When the point defect Au<sub>Ni</sub> in Ag<sub>3</sub>Cu<sub>2</sub>NiSn<sub>2</sub> in P-4m2, No. 115 (substitution level 1/4) is calculated with DFT (r2SCAN), the density of states within about 0.4 eV of the Fermi level is 0.323 states/eV per atom.
When a neutral Mg-on-Ni antisite in Mg5Ni in P-62m (36-atom cell) is calculated with DFT (PBEsol), the density of states within about 0.4 eV of the Fermi level is 0.403 states/eV per atom.
We ran optB88-vdW on the point defect Sb<sub>Sn</sub> (next to 3 In, 4 Ni and 2 Rh) in In<sub>3</sub>Ni<sub>5</sub>RhSn<sub>3</sub> in Pmm2, No. 25 (substitution level 1/6) and found that its density of states within about 0.4 eV of the Fermi level is 0.531 states/eV per atom.
When Sn substituting for Al (10-fold site) in Fe3Al4 in C2/m (8.33% Sn) is calculated with HISS, the density of states within about 0.4 eV of the Fermi level is 0.192 states/eV per atom, the spin polarisation near the Fermi level is -7.06 %, the net spin moment of the cell is 20.6 μB and the largest spin moment on one atom is 2.758 μB.